Calculations on hexagonal IrGa2 in P-62m with r2SCAN meta-GGA yield a formation energy of -0.42 eV/atom.
With MACE-MPA-0 (machine-learned potential), we obtain for La3RuSb in Pm-3m a formation energy of -0.55 eV/atom.
With HSE06 hybrid DFT, we obtain for hexagonal CaCuP in P63/mmc a formation energy of -0.96 eV/atom.
With TM, we obtain for rhombohedral Ta3Mo4 in R3m (remark: doubtful: it includes the strain energy of another functional's geometry) a formation energy of -0.13 eV/atom.
Calculations on TiTaGe2 in Pmmm with PET-OMAD-S (machine-learned potential) yield a formation energy of -0.29 eV/atom.
Calculations on tetragonal Zr2MoAu in P4/mmm with AM05 yield a formation energy of -0.35 eV/atom.
With r2SCAN meta-GGA, we obtain for CsRb3As4H4 in P1 a formation energy of -0.39 eV/atom.
With DFT-LDA, we obtain for monoclinic Cu2ZnIn2Se3S2 in Cm a formation energy of -0.55 eV/atom.
With MS1, we obtain for tetragonal Sr4SnP in P4/mmm a formation energy of -0.74 eV/atom.
With HSE06 hybrid DFT, we obtain for tetragonal Rh2PtSn in P4/mmm a formation energy of -0.49 eV/atom.
Calculations on monoclinic Mg2TiO4 in C2/m with DFT-LDA yield a formation energy of -3.10 eV/atom. Experimentally, Mg2TiO4 (Fd-3m) has a formation enthalpy of -2165 kJ/mol (298 K).
Calculations on orthorhombic LiCuZn2 in Immm with PET-OMat-S (machine-learned potential) yield a formation energy of -0.20 eV/atom.